Calculations on hexagonal MoNiP<sub>2</sub> (space group P6<sub>3</sub>/mmc, #194) with r2SCAN meta-GGA yield a ΔH<sub>f</sub> of -0.19 eV atom⁻¹. With r2SCAN meta-GGA, we obtain for orthorhombic Ra<sub>2</sub>Pd<sub>2</sub>Tl (space group Immm, #71) a ΔH<sub>f</sub> of -0.44 eV atom⁻¹. Calculations on cubic LaYb (space group Pm-3m, #221) with r2SCAN meta-GGA yield a ΔH<sub>f</sub> of -0.01 eV atom⁻¹. Calculations on tetragonal Li<sub>2</sub>GaBO<sub>4</sub> (space group I-4, #82) with HSE06 hybrid DFT yield a ΔH<sub>f</sub> of -2.27 eV atom⁻¹.